{"compound": "magnesite (MgCO3)", "space_group": "R-3c", "method": "derived from diffusion Monte Carlo on cohesion (with LDA's fixed nodes) and from the RPA on formation and cohesion (on r²SCAN's orbitals)", "amount by which the random phase approximation underestimates the cohesive energy [eV/atom]": 0.31}
{"compound": "KAlBi", "space_group": "C2/c, #15", "method": "r2SCAN meta-GGA", "average volume per atom [A^3/atom]": 36.6}
{"compound": "MgCdSi", "space_group": "Pnma, #62", "method": "r2SCAN meta-GGA", "net magnetic moment μ [μB/atom]": 0.00}
{"compound": "V3Cr3Ge2", "space_group": "R3m, #160", "method": "r2SCAN meta-GGA", "enthalpy of formation [eV/atom]": -0.19}
{"compound": "LaGa2P3", "space_group": "Pc, #7", "method": "r²SCAN+rVV10", "theoretical VBM–CBM gap [eV]": 0.00}
{"compound": "BaGa2BiAs", "space_group": "P21/m, #11", "method": "r²SCAN+rVV10", "density ρ [g/cc]": 6.40, "energy above the convex hull of competing phases [meV/atom]": 87, "E_coh [eV/atom]": 3.37, "DOS at the Fermi level [per eV per atom]": 0.01}
{"compound": "Cu2O(O2)(SeO3)", "space_group": "P-1", "method": "r²SCAN+rVV10", "enthalpy of formation [eV/atom]": -0.57}
{"compound": "Pr8Ru4O19", "space_group": "P-4, #81", "method": "r2SCAN meta-GGA", "remark": "4f levels left out", "theoretical VBM–CBM gap [eV]": 0.72}
{"compound": "V3As2O9", "space_group": "P4bm, #100", "method": "r²SCAN+U", "enthalpy of formation [eV/atom]": -2.06}
{"compound": "ThPH", "space_group": "P63/mmc, #194", "method": "DFT-LDA", "enthalpy of formation [eV/atom]": -1.26}
{"compound": "CoPd8Se8", "space_group": "P-4, #81", "method": "a learned potential, on a structure that the potential relaxed and DFT didn't", "volume after relaxation with a machine-learning interatomic potential instead of DFT [A^3/atom]": 18.96, "ΔE_f with both energy and relaxation from an ML potential instead of DFT [eV/atom]": -0.306, "energy relative to competing phases from a machine-learning potential, on a geometry optimized with the potential but not with DFT [meV/atom]": 79}
{"compound": "Ti3Nb2Sb", "space_group": "C2/m, #12", "method": "r2SCAN meta-GGA", "net magnetic moment μ [μB/atom]": 0.00}